Calculated properties

crystal; space group; case; theory; result
α-aluminium oxide; R-3c, rhombohedral; Cl(O)–Ge(Al); r2SCAN; "minimum energy found with respect to the nearest pair for charge +2 and defect–defect distance 3.22 Å -0.21 eV; minimum energy found with respect to the nearest pair for charge +2 and defect–defect distance 3.43 Å -0.19 eV; minimum energy found with respect to the nearest pair for charge +2 and defect–defect distance 3.56 Å -0.18 eV; minimum energy found with respect to the nearest pair for charge +2 and defect–defect distance 3.86 Å -0.17 eV; minimum energy found with respect to the nearest pair for charge +2 and defect–defect distance 4.16 Å -0.22 eV; minimum energy found with respect to the nearest pair for charge +2 and defect–defect distance 4.33 Å -0.30 eV"
germanium-I; -; Al(Ge)–Ga(Ge); r2SCAN; "minimum energy found with respect to the nearest pair for charge -2 and defect–defect distance 4.01 Å -0.39 eV; minimum energy found with respect to the nearest pair for charge -2 and defect–defect distance 4.71 Å -0.44 eV; minimum energy found with respect to the nearest pair for charge -2 and defect–defect distance 5.68 Å -0.47 eV"